Pt2RbTe3 (#166)
functional: r²SCAN+rVV10
convex hull distance ΔE_hull: 0.0 meV per atom
crystal binding energy relative to isolated atoms: 4.08 eV atom⁻¹
D_calc: 7.75 g cm⁻³
formation energy with SOC: -0.617 eV atom⁻¹

Ti8In2C3N3 (P-3m1)
functional: DFT-r2SCAN
C 2p PDOS per atom integrated over occupied states: 3.3
mean energy of the filled carbon 2p states measured from the Fermi level: -3.38 eV
N 2p PDOS per atom integrated over occupied states: 4.2
mean energy of the filled nitrogen 2p states measured from the Fermi level: -5.48 eV